TlAs3O8 [P-3] by DFT (r2SCAN) -> mean net atomic charge of Tl from Bader analysis 0.86 e, mean net atomic charge of As from Bader analysis 2.89 e, mean net atomic charge of O from Bader analysis -1.19 e
tetragonal lanthanum rhodium tin germanide (La<sub>2</sub>Rh<sub>3</sub>SnGe<sub>4</sub>) [P-4m2] by DFT (r2SCAN) -> mean net atomic charge of La from Bader analysis 1.56 e, mean net atomic charge of Rh from Bader analysis -0.88 e, mean net atomic charge of Sn from Bader analysis 0.14 e, mean net atomic charge of Ge from Bader analysis -0.16 e
monoclinic scandium gold silicide (ScAuSi) [P2<sub>1</sub>/m] by DFT (r2SCAN) -> mean net atomic charge of Sc from Bader analysis 1.58 e, mean net atomic charge of Au from Bader analysis -1.15 e, mean net atomic charge of Si from Bader analysis -0.43 e
orthorhombic palladium silver arsenide (Pd<sub>2</sub>AgAs) [Cmcm] by DFT (r2SCAN) -> mean net atomic charge of Pd from Bader analysis -0.13 e, mean net atomic charge of Ag from Bader analysis 0.15 e, mean net atomic charge of As from Bader analysis 0.10 e
tetragonal Y-Ga compound Y<sub>3</sub>Ga<sub>2</sub> [P4/mbm] by DFT (r2SCAN) -> mean net atomic charge of Y from Bader analysis 1.27 e, mean net atomic charge of Ga from Bader analysis -1.90 e
monoclinic Ba<sub>3</sub>La<sub>2</sub>C<sub>5</sub>O<sub>15</sub>F<sub>2</sub> [C2/m] by DFT (r2SCAN) -> mean net atomic charge of Ba from Bader analysis 1.71 e, mean net atomic charge of La from Bader analysis 2.30 e, mean net atomic charge of C from Bader analysis 2.35 e, mean net atomic charge of O from Bader analysis -1.32 e, mean net atomic charge of F from Bader analysis -0.83 e
C8H12Ag2N4O6S [C2/c] by r2SCAN+rVV10 -> mean net atomic charge of Ag from Bader analysis 0.64 e, mean net atomic charge of C from Bader analysis 0.55 e, mean net atomic charge of O from Bader analysis -1.37 e, mean net atomic charge of N from Bader analysis -1.29 e, mean net atomic charge of H from Bader analysis 0.30 e, mean net atomic charge of S from Bader analysis 4.03 e
hexagonal Mn-Ni-Sn compound MnNi<sub>6</sub>Sn [P-6m2] by DFT (r2SCAN) -> mean net atomic charge of Mn from Bader analysis 0.71 e, mean net atomic charge of Ni from Bader analysis -0.21 e, mean net atomic charge of Sn from Bader analysis 0.55 e
tetragonal nickel rhodium zinc germanide (NiRhZnGe) [I-4m2] by DFT (r2SCAN) -> mean net atomic charge of Ni from Bader analysis -0.05 e, mean net atomic charge of Rh from Bader analysis -0.62 e, mean net atomic charge of Zn from Bader analysis 0.47 e, mean net atomic charge of Ge from Bader analysis 0.20 e
monoclinic TeSO<sub>4</sub> [Cc] by DFT (r2SCAN) -> mean net atomic charge of Te from Bader analysis 2.52 e, mean net atomic charge of S from Bader analysis 2.59 e, mean net atomic charge of O from Bader analysis -1.28 e
rhombohedral potassium sodium tin iodide (KNaSn<sub>2</sub>I<sub>6</sub>) [R3] by r2SCAN+rVV10 -> mean net atomic charge of K from Bader analysis 0.83 e, mean net atomic charge of Na from Bader analysis 0.87 e, mean net atomic charge of Sn from Bader analysis 0.99 e, mean net atomic charge of I from Bader analysis -0.61 e
tetragonal Ti<sub>2</sub>Sr<sub>2</sub>As<sub>2</sub>OF<sub>2</sub> [I4/mmm] by DFT (r2SCAN) -> mean net atomic charge of Sr from Bader analysis 1.61 e, mean net atomic charge of Ti from Bader analysis 1.55 e, mean net atomic charge of As from Bader analysis -1.60 e, mean net atomic charge of O from Bader analysis -1.40 e, mean net atomic charge of F from Bader analysis -0.87 e